| crystal | symmetry | system | method | remark | result | measured |
|---|---|---|---|---|---|---|
| pair of neutral V and Ir atoms in vacuum | - | lowest electronic state found, relative to the separate atoms | scalar-relativistic Hartree-Fock | not checked against measurements | interaction energy (0.3 Å apart) 9859.0 eV; interaction energy (0.35 Å apart) 6582.5 eV; interaction energy (0.4 Å apart) 4490.1 eV; interaction energy (0.45 Å apart) 3142.8 eV; interaction energy (0.5 Å apart) 2261.9 eV; interaction energy (0.6 Å apart) 1243.3 eV | - |
| wurtzite ZnO with 16.7% Sr on the cation sublattice | - | stress-free, one quasi-random Zn40Sr8O48 cell, single domain | r2SCAN+rVV10 | - | clamped-ion piezoelectric constant e33 -0.60 C/m²; internal-strain part of the piezoelectric constant e33 1.96 C/m²; clamped-ion elastic constant C33 263 GPa | - |
| splitting of the Hf–N bond of Hf(OH)<sub>3</sub>-NH<sub>2</sub> (a molecular model of the oxidised surface of hafnium nitride) on reaction with HF in water | - | 3 further explicit waters, etchant at 1 mol/L, a path on which the metal first binds the new group | ωB97M-V/SMD//B3LYP-D4 | this method missed its lab check; includes the metal's uptake of water; the metal may hold too few waters | electronic energy of the reactant complex relative to the separated reactants -193.1 kJ/mol; electronic energy of the first transition state relative to the separated reactants (Hf-F forms) -164.7 kJ/mol; electronic energy of the intermediate relative to the separated reactants (with the bond whole and a new group other than water on the metal) -227.7 kJ/mol; electronic energy of the second transition state relative to the separated reactants (Hf-N breaks) -171.8 kJ/mol; electronic energy of the product complex relative to the separated reactants -222.7 kJ/mol | - |
| hydroxylated α-Al2O3(0001), with 15.3 bridging OH per nm² | - | surface O atom (bonded to H and 2 Al, and to Mg of the adsorbate; 0.1 Å above the adsorbate-free surface's top heavy atom; one of 2 alike) beside the adsorbed product of the step O-H* + MgCp2 → O-Mg(C5H5)* + CpH, coverage 0.73 per nm² | HSE06 ΔSCF on r2SCAN+rVV10 geometries | its lab check passed, but had no case like this; the product may have lower forms | core-level O 1s binding energy (from the vacuum level of the adsorbate-free surface, calibrated to one measured line) 536.28 eV; core-level O 1s binding-energy shift (relative to the substrate's own line) 2.13 eV | - |
| the gas-phase dissociative ionization e⁻ + CuS → Cu⁺ + S + 2 e⁻ | - | - | r2SCAN-D4//ωB97X-D3(BJ) | not checked against measurements | thermochemical threshold energy at 0 K 11.45 eV | - |
| non-crystalline SiCN hydrogenated to 21 at.% H (cell formula Si<sub>46</sub>N<sub>32</sub>C<sub>26</sub>H<sub>28</sub>) | - | one HF molecule, at one cell's bottleneck, in a ring of 10 Si, 4 C and 6 N atoms, centred 2.23 Å from the nearest atom of the undisturbed glass, closest contact H to H 2.03 Å | rev-vdW-DF2 on r2SCAN+rVV10 geometries | not checked against measurements; the glass is a bond-switching model; for the intact gas, which may also react with the glass | barrier to permeation (highest point of the easiest path through the glass, relative to the free gas) -0.25 eV; barrier to diffusion (highest point of the easiest path through the glass, relative to the lowest site) 0.64 eV | - |
| Ru | P63/mmc | Ni on Ru's site | optB86b-vdW on r2SCAN geometries | not checked against measurements | solution energy (against bulk Ni) 0.40 eV | - |
| As1 Ga1 | - | Ni replacing Ga, net spin 2 μB at charge -1 and 1 μB at charge -2 | DD-r2SCAN | - | transition level above valence band (-1/-2) 1.33 eV; transition level below conduction band (-1/-2) 0.01 eV | As1 Ga1 (F-43m): defect level above the valence band = 0.2 eV (for Ni, acceptor, Ni2+/Ni3+ level, Ga site, Hall effect and photoionization), defect level below the conduction band = 0.4 eV (for Ni, double acceptor, Ni+/Ni2+ level, Ga site, Hall effect and photoionization) |